A sheet of VTe$_{2}$ (uniaxial ΔL/L$_{0}$ = +0.75% along the in-plane direction orthogonal to a shortest lattice vector) was studied in PBE, where its mean distance to the nearest neighbour equals 2.708 Å, its height between the outermost atoms equals 3.456 Å, its shortest distance from Te to its first shell of neighbours equals 2.708 Å, its longest distance from Te to its first shell of neighbours equals 2.714 Å and its transverse strain in the plane equals -0.160 %.
trigonal Nd$_{2}$O$_{2}$S in P$\bar{3}$m1, #164 (constrained to the Nd$_{2}$O$_{2}$Se lattice) was studied in PBEsol, where its mean distance to the nearest neighbour equals 2.476 Å and its mean distance from the S site to its 6 nearest neighbours equals 2.997 Å.
MnPd2Ni in Pmm2 (+1.8% shear strain between [100] and [010]) was studied in PBEsol, where its mean distance to the nearest neighbour equals 2.570 Å, its shortest distance from Mn to its first shell of neighbours equals 2.545 Å and its longest distance from Mn to its first shell of neighbours equals 2.864 Å.
Within PBE, a sheet of Cd$_{2}$AsCl is found to have a mean distance to the nearest neighbour of 2.643 Å, a height between the outermost atoms of 3.749 Å, a lattice constant a of 4.486 Å and a mean distance from the Cl site to its 3 nearest neighbours of 2.808 Å.
Within rev-vdW-DF2, tolbachite (CuCl2) in C2/m (+3% shear strain between [100] and [010]) is found to have a mean distance to the nearest neighbour of 2.284 Å, a shortest distance from Cu to its first shell of neighbours of 2.284 Å and a longest distance from Cu to its first shell of neighbours of 2.290 Å.
Within PBEsol, a sheet of Bi4Sb2Te9 (+1% biaxial strain in its plane) is found to have a mean distance to the nearest neighbour of 3.047 Å, a height between the outermost atoms of 7.423 Å, a shortest distance from Te to its first shell of neighbours of 2.971 Å and a longest distance from Te to its first shell of neighbours of 3.238 Å.
cubic HfN in Fm$\bar{3}$m, #225 (constrained to the TiN lattice) was studied in r2SCAN, where its mean distance to the nearest neighbour equals 2.120 Å and its mean distance from the Hf site to its 6 nearest neighbours equals 2.120 Å.
monoclinic TiSnSe$_{4}$ in P2/m, #10 (biaxially strained by -3% in the (100) plane, cell otherwise fixed) was studied in r2SCAN+D3(BJ), where its mean distance to the nearest neighbour equals 2.574 Å, its shortest distance from Sn to its first shell of neighbours equals 2.652 Å and its longest distance from Sn to its first shell of neighbours equals 2.693 Å.
trigonal CdHgZn$_{2}$Se$_{4}$ in P3m1, #156 (biaxially strained by +3% in the (0001) plane, cell otherwise fixed) was studied in PBEsol, where its mean distance to the nearest neighbour equals 2.554 Å, its shortest distance from Cd to its first shell of neighbours equals 2.643 Å and its longest distance from Cd to its first shell of neighbours equals 2.663 Å.
Within PBE, Al2TeSe in Fmmm (on the lattice of Ga2TeSe) is found to have a mean distance to the nearest neighbour of 2.704 Å and a mean distance from the Al site to its first shell of neighbours of 3.144 Å.
Within PBEsol, rhombohedral GdGa$_{2}$AlO$_{6}$ in R3, #146 (constrained to the InGa$_{2}$AlO$_{6}$ lattice) is found to have a mean distance to the nearest neighbour of 1.936 Å and a mean distance from the Gd site to its 6 nearest neighbours of 2.306 Å.
α-quartz SiO$_{2}$ in P3$_{2}$21, #154 (+3% [1$\bar{1}$00] uniaxial strain, lateral dimensions fixed) was studied in PBEsol, where its mean distance to the nearest neighbour equals 1.622 Å, its shortest distance from Si to its first shell of neighbours equals 1.620 Å and its longest distance from Si to its first shell of neighbours equals 1.626 Å.
Cd4S2SeTe in P3m1 (+1.2% shear strain between [0001] and [1-100]) was studied in PBEsol, where its mean distance to the nearest neighbour equals 2.577 Å, its shortest distance from Se to its first shell of neighbours equals 2.628 Å and its longest distance from Se to its first shell of neighbours equals 2.645 Å.
TaZrN2 in P-6 (on the lattice of TaRuN2) was studied in PBE, where its mean distance to the nearest neighbour equals 2.108 Å and its mean distance from the Zr site to its first shell of neighbours equals 2.136 Å.
Within rev-vdW-DF2, ZnGeO2 in Cmc21 (on the lattice of SnGeO2) is found to have a mean distance to the nearest neighbour of 1.920 Å and a mean distance from the Zn site to its 4 nearest neighbours of 2.183 Å.
Within PBE, tetragonal NbSi$_{4}$C$_{5}$ in I$\bar{4}$m2, #119 (+1% [001] uniaxial strain, lateral dimensions fixed) is found to have a mean distance to the nearest neighbour of 1.930 Å, a shortest distance from Nb to its first shell of neighbours of 2.094 Å and a longest distance from Nb to its first shell of neighbours of 2.094 Å.